Within PET-OMAD-S (machine-learned potential), NaBaAgSnTe2S2 (C2) (remark: doubtful: the cell and its end members may not have kept one structure) is found to have a mixing enthalpy with respect to I-4 NaBaAgSnS4 and I-4 NaBaAgSnTe4 of 17.51 meV atom⁻¹.